DFT results

Compound & Space group & Theory & Result \\
\hline
Ca$_5$Pd$_3$ & I4/mcm, No. 140 & r2SCAN & density of states at the Fermi level 0.50 per eV per atom \\
Hf$_2$TiPtN & P4/mmm, No. 123 & r2SCAN & magnitude of the spin contribution to the titanium magnetic moment in the presence of SOC 0.25 μB \\
Li2CrV(P2O7)2 & P1 & r2SCAN+U & magnetic moment at the Cr site 2.43 μB; magnetic moment at the V site 1.55 μB \\
Ba$_3$Ga$_2$Si$_3$ & Cmcm, No. 63 & r2SCAN & zz component of the Ga electric-field-gradient tensor in its principal axis system -2.69 ×10²¹ V/m²; quadrupole asymmetry parameter for gallium 0.20; magnitude of the Ga quadrupole coupling constant 11.1 MHz; highest Ga NQR frequency 5.59 MHz \\